Crystal & Space group & Case & Method & Remark & Energy of substitution [eV] \\
\hline
Mg6SiO8 & Fm-3m & Al substituting for Mg, 1 in 12 & DFT (LDA) & doubtful: it includes the strain energy of another functional's geometry & 3.1 \\
SrCa2ZnO4 & Cmcm & Al substituting for Zn, 1 in 4 & DFT-PBEsol & - & -1.5 \\